First-principles data

[DFT-r2SCAN] AlPdPt6 in P4/mmm: lattice constant a = 3.914 Å, lattice constant c = 7.802 Å
[DFT-r2SCAN] chalcopyrite GaCuTe2, Sn_Te center, 1 in 16: lattice constant a = 6.016 Å, lattice constant c = 12.09 Å, mean distance from the doped site to its 4 nearest neighbours = 2.616 Å, change in volume per atom = 0.031 %
[DFT-r2SCAN] GaTi2C in R3m, Al_Ga center, 14.3% Al: lattice constant a = 3.058 Å, lattice constant c = 20.27 Å, mean distance from the doped site to its 13 nearest neighbours = 2.977 Å, change in volume per atom = 0.251 %
[DFT-PBEsol] SnGa6 in P4/nbm: lattice constant a = 5.766 Å, lattice constant c = 8.150 Å, density = 6.584 g/cm³, mean distance to the nearest neighbour = 2.701 Å, shortest distance between two atoms = 2.546 Å
[DFT-HSE06] In4ClI3 in Cmmm: lattice constant a = 9.733 Å, lattice constant b = 13.80 Å, lattice constant c = 4.893 Å
[DFT-PBEsol] Cr2W, (001)-oriented film, about 13 Å thick: lattice constant a = 2.946 Å, mean distance to the nearest neighbour = 2.513 Å, height between the outermost atoms = 11.67 Å
[r2SCAN+rVV10] WMo2Te6 in P-6m2: lattice constant a = 3.545 Å, lattice constant c = 22.07 Å
[DFT-r2SCAN] AlGa4P2Sb3 in Cm: lattice constant a = 7.203 Å, lattice constant b = 4.161 Å, lattice constant c = 17.14 Å